Simulation summary

HSE06 with spin-orbit coupling gives rhombohedral ordered AgBr0.5Cl0.5 in R-3m an excess of the least direct gap over the band gap by HSE06 with spin-orbit coupling of 0.00 eV and a narrowing of HSE06's band gap by spin-orbit coupling of 0.08 eV. HSE06 with spin-orbit coupling predicts that trigonal GaPBr in P-3m1 has an excess of the least direct gap over the band gap by HSE06 with spin-orbit coupling of 0.00 eV and a narrowing of HSE06's band gap by spin-orbit coupling of 0.09 eV. HSE06 with spin-orbit coupling predicts that monoclinic NbSe2I2 in C2/m has an excess of the least direct gap over the band gap by HSE06 with spin-orbit coupling of 0.10 eV and a narrowing of HSE06's band gap by spin-orbit coupling of 0.02 eV. HSE06 with spin-orbit coupling predicts that tetragonal CuGaSi2As4 in I-4 has an excess of the least direct gap over the band gap by HSE06 with spin-orbit coupling of 0.23 eV and a narrowing of HSE06's band gap by spin-orbit coupling of 0.06 eV. HSE06 with spin-orbit coupling gives rhombohedral Rb2InSbO3 in R3m an excess of the least direct gap over the band gap by HSE06 with spin-orbit coupling of 0.00 eV and a narrowing of HSE06's band gap by spin-orbit coupling of 0.09 eV. HSE06 with spin-orbit coupling predicts that orthorhombic Rb2P3 in Fmmm has an excess of the least direct gap over the band gap by HSE06 with spin-orbit coupling of 0.00 eV and a narrowing of HSE06's band gap by spin-orbit coupling of 0.00 eV. HSE06 with spin-orbit coupling gives trigonal LaAgCdP2 in P3m1 an excess of the least direct gap over the band gap by HSE06 with spin-orbit coupling of 0.39 eV and a narrowing of HSE06's band gap by spin-orbit coupling of 0.02 eV. HSE06 with spin-orbit coupling predicts that wurtz-kesterite Cu2ZnSiS4 has an excess of the least direct gap over the band gap by HSE06 with spin-orbit coupling of 0.00 eV and a narrowing of HSE06's band gap by spin-orbit coupling of 0.01 eV. HSE06 with spin-orbit coupling predicts that Sn2SeS in Pmn21 has an excess of the least direct gap over the band gap by HSE06 with spin-orbit coupling of 0.25 eV and a narrowing of HSE06's band gap by spin-orbit coupling of 0.03 eV. HSE06 with spin-orbit coupling gives defect chalcopyrite HgGa2Se4 an excess of the least direct gap over the band gap by HSE06 with spin-orbit coupling of 0.00 eV and a narrowing of HSE06's band gap by spin-orbit coupling of 0.15 eV. HSE06 with spin-orbit coupling predicts that AgBi2S3Cl in P21/m has an excess of the least direct gap over the band gap by HSE06 with spin-orbit coupling of 0.20 eV and a narrowing of HSE06's band gap by spin-orbit coupling of 0.27 eV. HSE06 with spin-orbit coupling predicts that monoclinic RbAuP in C2/m has an excess of the least direct gap over the band gap by HSE06 with spin-orbit coupling of 0.62 eV and a narrowing of HSE06's band gap by spin-orbit coupling of 0.00 eV. HSE06 with spin-orbit coupling gives rhombohedral CdAlSbTe in R3m an excess of the least direct gap over the band gap by HSE06 with spin-orbit coupling of 0.00 eV and a narrowing of HSE06's band gap by spin-orbit coupling of 0.26 eV. HSE06 with spin-orbit coupling gives orthorhombic Ga4P3SCl in Pmn21 an excess of the least direct gap over the band gap by HSE06 with spin-orbit coupling of 0.00 eV and a narrowing of HSE06's band gap by spin-orbit coupling of 0.00 eV. HSE06 with spin-orbit coupling gives monoclinic NaAuTe in P21/m an excess of the least direct gap over the band gap by HSE06 with spin-orbit coupling of 0.26 eV and a narrowing of HSE06's band gap by spin-orbit coupling of 0.08 eV. HSE06 with spin-orbit coupling predicts that trigonal MgMoTe2Cl2 in P3m1 has an excess of the least direct gap over the band gap by HSE06 with spin-orbit coupling of 0.00 eV and a narrowing of HSE06's band gap by spin-orbit coupling of 0.22 eV.